1. a-HfSiO₄, reaction Hf-O + HBr → Hf-Br + H-O of one molecule with one Hf-O bond, single site chosen for low TS energy, bond length: 1.99 Å, attacked Hf coordination: 5 O, leaving O coordination: 1 Si + 1 Hf, bond angle at that O: 109°: rev-vdW-DF2 on r2SCAN+rVV10 geometries (remark: the same calculation in r2SCAN+rVV10 missed its lab check on reaction energies; a learned potential made the glass; other bonds change too; the search is unsure in glasses with a metal; the attacked bond doesn't fully break) reaction energy relative to the gas-phase molecule and the pristine glass (negative = exothermic) -0.69 eV
2. surface reaction SiFI₂_ads → SiFI_ads + I_ads on CoSi₂(110), Co/Si termination: RPBE//rev-vdW-DF2 (remark: not checked against measurements) reaction energy at infinite separation of the adsorbed species -0.18 eV
3. SiH₄* + Br* -> SiH₃* + HBr* on Si/Ti-terminated C54 TiSi₂ (131) (lattice parameters a < b < c): RPBE//rev-vdW-DF2 (remark: not checked against measurements) reaction energy at infinite separation of the adsorbed species 1.00 eV
4. the reaction Rh(CH3)(CO)2* + H* → Rh(CO)2* + CH4* on Rh(100): r2SCAN+rVV10//rev-vdW-DF2 (remark: this method puts whole depositions too far uphill) reaction energy at infinite separation of the adsorbed species 0.07 eV